First-principles data

Formula  Symmetry  System  Method  Remark  Isotropic HFCC of magnesium-25 [MHz]  ²⁵Mg axial hyperfine parameter b (A∥ = a + 2b) [MHz]
MgO  Fm-3m  N on O's site next to N on O's site, charge -1, spin 1/2, about D2h symmetry, nucleus: Mg with 2 N at 2.09 to 2.10 Å and 4 O at 2.11 to 2.16 Å, 2.09 Å from the atom with the most spin, mean of 2 alike  DD-PBE0 on HSE06 geometries  the isotropic part lacks core polarization  12.0  -0.86